Simulation summary

crystal	space group	case	method	remark	result
Mo(PF₃)₂ adsorbed on the Si-terminated Mo₅Si₃(110) surface	-	-	RPBE//rev-vdW-DF2	the same calculation in rev-vdW-DF2 missed its lab check	formation energy relative to Mo(s), HF(g), PH₃(g) and H₂(g) -2.64 eV
cubic diamond (carbon)	-	substitutional Tc impurity, charge 0, spin 1/2, about D2d symmetry, nucleus: Tc with 12 C at 1.83 to 2.59 Å, part of the defect and with the most spin	PBEsol on HSE06 geometries	-	net unpaired spin inside the atomic Voronoi polyhedron 0.724 electrons
a-Si₃N₄ with 4.3 NH₂/nm² and 4.3 NH/nm²	-	etch step (*N)2SiF2 + HF(g) + HF(g) → (*N)SiF3 + *NH + HF(g) (HF breaking the Si-N back bond, with a second HF as the proton's relay; once the site has reacted with 1 HF), at the Si atom initially bonded to two F (1.59, 1.61 Å) and two N (1.73, 1.75 Å), 1.73 Å bond cleaved, 1.16 nm² surface cell	HSE06-D3(BJ)//r2SCAN+rVV10	r2SCAN+rVV10 missed its lab check on barriers; a higher saddle may lie on the way; a proton is already shared or passed in the adsorbed state; its edge-sharing tetrahedra may be unusually reactive; one patch of a glass that a learned potential made; one site of one small amorphous model; the surface is metastable, as it has a lower form	intrinsic activation barrier (referenced to the adsorbed reactants) 1.64 eV; largest forward energy span between any two states of the reaction profile, including desorption 1.64 eV
α-AlF3(01-12) with one added AlF3 unit	-	reaction Al(THF)* + 3 F* → AlF3(THF)(g) at the added Al atom (originally bonded to 5 F), 1.92 nm² cell	RPBE//r2SCAN+rVV10	not checked against measurements; a state may be metastable	ΔE_des of the etch product 0.85 eV
bare Ir(111)	-	surface Ir atom (bonded to 9 Ir, and to N of the adsorbate; 0.1 Å above the adsorbate-free surface's top heavy atom) beside intact adsorbed tBuNH2, coverage 0.98 per nm²	r2SCAN+rVV10	-	lower end of the Ir–Ir bond-length range 2.72 Å; d_max(Ir–Ir) 2.75 Å; surface–adsorbate Ir–N bond length 2.17 Å
cubic scandium(III) oxide	Ia3̄	Sr on the Sc site, 8a site, CN = 6 (O), d_avg = 2.12 Å	DD-RSH-CAM	this method missed its lab check	most positive stable charge state 1 e
(101)-oriented alpha-cristobalite SiO₂ with 4.9 Q3 Si-OH surface sites per nm²	-	band of the symmetric Si-C stretch of CH3 bonded to Si (mixed with the symmetric Si-O stretch of O bonded to two Si; one mode per cell) at the reacting site before the step O-SiMe3* + ZnEt2 → O-ZnEt* + SiMe3Et (earlier: SiMe3(NMe2) binds at O-H and loses NMe2 as HNMe2), cell area 1.6 nm²	GGA-PBEsol	not checked against measurements; less sure, as it couples to atoms that were held	infrared band strength per cell for out-of-plane polarisation 4.9 km/mol
the gas-phase protolysis WO2Cl2 + CH3C(O)OH → WO2(CH3C(O)O)Cl + HCl	-	-	ωB97M-V//ωB97X-D3(BJ)	-	Eckart tunneling coefficient of the highest-lying transition state at 100 °C 1; Eckart tunneling coefficient of the highest-lying transition state at 200 °C 1; Eckart tunneling coefficient of the highest-lying transition state at 300 °C 1; Eckart tunneling coefficient of the highest-lying transition state at 400 °C 1
gas-phase protolysis MoHCp2I + HI → MoCp2I2 + H2	-	-	PBE0-D3(BJ)//ωB97X-D3(BJ)	the same calculation in ωB97M-V missed its lab check on transition metals' reaction enthalpies	ΔHr(T = 298 K) -53.0 kJ mol⁻¹
gaseous AlH2(vinyl)	-	name: dihydrido(vinyl)aluminium	binary-encounter-Bethe (BEB) theory on Hartree-Fock orbitals with an ωB97M-V threshold	this method missed its lab check	σ_max (total electron-impact ionization) 8.70 Å²
otherwise uncovered germanium (001) surface with 2×1 periodicity	-	reaction Si2H5* → SiH(SiH3)* + H* (decomposition of an adsorbed fragment; the group's H moves to a surface Ge atom that is bonded to its site, and its Si atom bonds to a surface Ge atom that is bonded to its site) at neighbouring atoms of two dimers in one row (Ge-Si2H5 and Ge-H), 2.56 nm² surface cell	rev-vdW-DF2//r2SCAN+rVV10	r2SCAN+rVV10 missed its lab check on barriers; a state with two lone dangling bonds may have a lower, spin-polarized form	Ea from the start of the path 0.65 eV; reverse barrier height Eb,rev 0.47 eV
a shorted capacitor of polar (Pca21) ZrO2 (111) between Ru(0001) electrodes	-	6 cation planes thick, hcp Ru strained to fit the film, abrupt single-domain model, polarization counted from cubic fluorite, with 1/2 O added and 1/2 H added for each outermost cation at its top interface, at the bottom electrode	PBEsol on r2SCAN+rVV10 geometries	the same calculation in r2SCAN+rVV10 missed its lab check; includes any change in the interface's bonding	Φn(P away from electrode) − Φn(P toward electrode) -0.18 eV
Bi-substituted beta-Ga₂O₃ (C2/m, Ga-site fraction 1.67%, dopant concentration 6.3×10²⁰ cm⁻³)	-	neutral dopant in a periodic supercell, site coordinated by 6 O, undoped r2SCAN lattice parameters, without SOC	LAK on r2SCAN geometries	not checked against measurements	conduction band velocity normalized to the undoped band's at the level one electron per dopant would reach (corrected for the dopant array's band folding) 0.97; spectral weight retained by the unfolded CB at the energy that one electron per dopant would fill it to 92 %; Bi character of the CB (at EF for 1 e⁻ per dopant) 0.9 %; projected weight of the undoped conduction band on the atom to be replaced, at the level one electron per dopant would reach 0.9 %
HfF₄(100) surface	-	ligand transfer F* + TiCl4 → Cl* + TiFCl3, which hands Cl to a top Hf atom (originally bonded to 6 F; already with 2 Cl in place of as many F), 1.52 nm² surface cell	r2SCAN+rVV10	not checked against measurements; other bonds change too	ΔE (separated reactants → separated products) 0.59 eV; ΔE_rxn (separated reactants → adsorbed products, before desorption) -0.54 eV; product desorption energy 1.14 eV
GaAlSb2	P-4m2	Zr on Al's site, an ordered alloy	DD-RSH-CAM	this method missed its lab check on levels	ZPL position for hole capture by a center of charge 0 0.61 eV; structural relaxation energy after a defect of charge 0 captures a hole 0.07 eV; peak emission energy Eem for hole capture at charge 0 (if radiative) 0.55 eV; PL FWHM (300 K, hole capture, initial charge 0) 0.14 eV
clean InP(110)	-	N atom (bonded to 2 C and Hf, and to In of the surface) of intact adsorbed HfCp(NMe2)3, coverage = 0.68/nm2	r2SCAN ΔSCF on r2SCAN+rVV10 geometries	not checked against measurements	N 1s core-level shift (CLS) vs. N bonded to 2 C and Hf in gas-phase CpHf(NMe2)3, averaged over 3 such atoms 0.42 eV; initial-state effect on the N 1s CLBE shift, referenced to N bonded to 2 C and Hf in HfCp(NMe2)3 vapor, mean over 3 such atoms 2.01 eV; final-state component of the N 1s XPS shift relative to N with 2 C and Hf neighbors in gaseous cyclopentadienyltris(dimethylamido)hafnium, a mean over 3 such atoms -1.59 eV